DFT results

CaPbF₄ [R3̄m, rhombohedral]
functional: PBEsol
D_calc: 5.898 g/cm³
mean distance to the closest neighbouring atom: 2.384 Å
unit-cell parameter a: 4.009 Å
unit-cell edge length c: 19.62 Å
average of the 8 shortest interatomic distances from the Pb site: 2.516 Å

NbTiSi₂ [Immm, orthorhombic]
functional: PBEsol
density of states within about 0.2 eV of the Fermi energy: 0.485 states/eV per atom
mean magnitude of the group velocity on the Fermi surface: 5.442 10⁵ m/s

MoTiSr₂O₆ [Fm3̄m, cubic], in the Sr₂MnMoO₆ lattice
functional: r2SCAN
density of states within about 0.2 eV of the Fermi energy: 0.342 states/eV per atom

rocksalt vanadium(IV) carbide [Fm3̄m, cubic]
functional: optB86b-vdW
density of states within about 0.2 eV of the Fermi energy: 0.574 states/eV per atom
mean magnitude of the group velocity on the Fermi surface: 4.594 10⁵ m/s